Simulation summary

According to GGA-PBE, Li_Mg (site 1 of 2) in Mg2TiGeO6 (space group R3, No. 146) (1 out of 8) (remark: doubtful) has a net spin magnetization integrated over the cell of 0.965 μ_B and a largest atomic spin magnetic moment of 0.084 μ_B.
At the LAK level, Sb_Se (site 1 of 3) in SnSSe (space group Cm, No. 8) (1 out of 9) (remark: doubtful) shows a net spin magnetization integrated over the cell of 0.498 μ_B and a largest atomic spin magnetic moment of 0.092 μ_B.
At the GGA-PBE level, Br_S in wurtzite ZnS (space group P63mc, No. 186) (-0.5% equibiaxial strain parallel to (0001), Br doping level 25%) (remark: doubtful) shows a net spin magnetization integrated over the cell of 0.105 μ_B and a largest atomic spin magnetic moment of 0.030 μ_B.
At the r²SCAN level, Lu_Sr in Sr2NiTeO6 (space group I4/m, No. 87) (1 out of 6) (remark: not the ground state) shows a net spin magnetization integrated over the cell of 5.094 μ_B and a largest atomic spin magnetic moment of 1.575 μ_B.
At the GGA-PBEsol level, N_i⁰ in ordered Ga0.5Al0.5N (space group C222, No. 21) (-1.5% equibiaxial strain in (110) ∥ cubic {100}, supercell size: 32 atoms) shows a net spin magnetization integrated over the cell of 1 μ_B and a largest atomic spin magnetic moment of 0.283 μ_B.
According to PW91, V_Ge⁰ (site 1 of 2) in ordered Sn0.25Ge0.5Si0.25O2 (space group Cmm2, No. 35) (24 atoms/cell) has a net spin magnetization integrated over the cell of 3.915 μ_B and a largest atomic spin magnetic moment of 0.424 μ_B.
At the r²SCAN level, N_O (site 5 of 6) in CaFe2Si4O12 (space group C2, No. 5) (1 out of 24) (remark: not the ground state) shows a net spin magnetization integrated over the cell of 19 μ_B and a largest atomic spin magnetic moment of 3.973 μ_B.
At the vdW-DF2 level, Al_Ge (site 2 of 2) in Zr3Ge3N8 (space group C2, No. 5) (1 out of 6) shows a net spin magnetization integrated over the cell of 1 μ_B and a largest atomic spin magnetic moment of 0.165 μ_B.
At the r2SCAN+rVV10 level, Cd_Ga (site 2 of 2) in ordered In0.5Ga0.5S0.25Se0.75 (space group P3m1, No. 156) (1 out of 8) (remark: doubtful: the moment doesn't fit the electron count, so bands are partly filled on this k-mesh) shows a net spin magnetization integrated over the cell of 0.778 μ_B and a largest atomic spin magnetic moment of 0.050 μ_B.
At the PBEsol+D3(BJ) level, Se_Cl in RbCl (space group Cmmm, No. 65) (-1.2% (110) epitaxial strain, dopant fraction 1/16) shows a net spin magnetization integrated over the cell of 1 μ_B and a largest atomic spin magnetic moment of 0.809 μ_B.
At the PBE+D3(BJ) level, Pb_Ga (next to 1 Ga and 3 Te) in ordered In0.25Ga0.75Te0.5Se0.5 (space group P3m1, No. 156) (1 out of 12) (remark: doubtful: the moment doesn't fit the electron count, so bands are partly filled on this k-mesh) shows a net spin magnetization integrated over the cell of 0.555 μ_B and a largest atomic spin magnetic moment of 0.078 μ_B.
At the GGA-PBEsol level, Br_S in rhombohedral Cr2S3 (1 out of 18) (remark: doubtful: the moment doesn't fit the electron count, so bands are partly filled on this k-mesh) shows a net spin magnetization integrated over the cell of 0.798 μ_B and a largest atomic spin magnetic moment of 2.731 μ_B.
According to r²SCAN, Ta_Zr (site 2 of 2) in ordered Hf0.25Zr0.75O2 (space group P-4m2, No. 115) (doped with 16.7% tantalum) has a net spin magnetization integrated over the cell of 1 μ_B and a largest atomic spin magnetic moment of 0.701 μ_B.
At the PBEsol+D3(BJ) level, V_Si⁰ in alpha-cristobalite SiO2 (24 atoms/cell) shows a net spin magnetization integrated over the cell of 4 μ_B and a largest atomic spin magnetic moment of 0.861 μ_B.
According to r²SCAN, Bi substituting for Si (site 2 of 2) in Ge3Si3N8 (space group C2) (1 in 6) has a net spin magnetization integrated over the cell of 0.999 μ_B and a largest atomic spin magnetic moment of 0.195 μ_B.
According to GGA-PBE, B_C in SiC2N4 (space group Pn-3m, No. 224) (1 out of 8) has a net spin magnetization integrated over the cell of 0.982 μ_B and a largest atomic spin magnetic moment of 0.237 μ_B.
At the GGA-PBEsol level, B_i⁰ in L11 NiCu (32 atoms/cell) (remark: doubtful) shows a net spin magnetization integrated over the cell of 1.006 μ_B.
According to LDA, S_Pb⁰ in galena (PbS) (space group Fm-3m, No. 225) (32 atoms/cell) (remark: doubtful: the moment doesn't fit the electron count, so bands are partly filled on this k-mesh) has a net spin magnetization integrated over the cell of 0.749 μ_B and a largest atomic spin magnetic moment of 0.200 μ_B.
At the LDA level, vanadium substituting for Zr in ZrS3 (space group P21/m, No. 11) (+2% equibiaxial strain parallel to (001), V doping level 12.5%) shows a net spin magnetization integrated over the cell of 1 μ_B and a largest atomic spin magnetic moment of 1.319 μ_B.
At the GGA-PBEsol level, Cu_Zn (site 1 of 2) in MgZn2O3 (space group P3m1, No. 156) (1 out of 8) shows a net spin magnetization integrated over the cell of 0.999 μ_B and a largest atomic spin magnetic moment of 0.562 μ_B.
At the r²SCAN level, V_Si⁰ (site 3 of 3) in a sheet of Si3H (32 atoms/cell) (remark: doubtful) shows a net spin magnetization integrated over the cell of 0.197 μ_B and a largest atomic spin magnetic moment of 0.014 μ_B.
At the LDA level, V_As⁰ (next to 2 Al and 2 In) in InGaAlAs3 (space group Imm2, No. 44) (30 atoms/cell) (remark: doubtful) shows a net spin magnetization integrated over the cell of 0.343 μ_B and a largest atomic spin magnetic moment of 0.017 μ_B.
According to r²SCAN, C_N (site 6 of 6) in Al5GaN6 (space group P3m1, No. 156) (1 out of 24) (remark: doubtful) has a net spin magnetization integrated over the cell of 0.999 μ_B.
According to GGA-PBE, V_Si⁰ (site 2 of 7) in Ge5Si7 (space group Cm, No. 8) (36 atoms/cell) (remark: doubtful) has a net spin magnetization integrated over the cell of 0.332 μ_B and a largest atomic spin magnetic moment of 0.071 μ_B.